First-principles data

* Li13Mg3Pd5Ge5Te3 (R3m, no. 160): r2SCAN+rVV10 optical transmission window width above the lowest-energy plasmon 0.00 eV, hyperbolic bandwidth 0.19 eV, C* 41, L* 46, a* (redness/greenness) 39, b* value -11
* Y3N2S (P-3m1, no. 164): r²SCAN optical transmission window width above the lowest-energy plasmon 0.00 eV, hyperbolic bandwidth 0.18 eV, C* 14, L* 38, a* (redness/greenness) 1, b* value -14
* Mo2C8O2NCl4 (Cmmm, no. 65): r²SCAN optical transmission window width above the lowest-energy plasmon 0.43 eV, hyperbolic bandwidth 2.02 eV, C* 22, L* 60, a* (redness/greenness) 10, b* value 20
* Ca8Pd (Fm-3m): r²SCAN optical transmission window width above the lowest-energy plasmon 0.00 eV, hyperbolic bandwidth 0.00 eV, C* 12, L* 90, a* (redness/greenness) -3, b* value 11
* In4S5 (R-3m): r2SCAN+rVV10 optical transmission window width above the lowest-energy plasmon 0.73 eV, hyperbolic bandwidth 0.66 eV, C* 19, L* 42, a* (redness/greenness) 6, b* value -18
* CaY7Bi2Se6 (Fm-3m): r2SCAN+rVV10 optical transmission window width above the lowest-energy plasmon 0.00 eV, hyperbolic bandwidth 0.00 eV, C* 13, L* 44, a* (redness/greenness) 1, b* value -13
* K3BaBi4O12 (Im-3m, no. 229): r2SCAN+rVV10 optical transmission window width above the lowest-energy plasmon 0.08 eV, hyperbolic bandwidth 0.00 eV, C* 6, L* 40, a* (redness/greenness) -1, b* value -6